When a La substitutional on Hf in zircon-type HfSiO4 (total magnetic moment 2 μB for q = +1 and 1 μB for q = 0) is calculated with HISS, the total mass-weighted distortion ΔQ (+1/0) is 3.83 amu^½ Å and the largest single-atom relaxation between charge states +1 and 0 is 0.40 Å.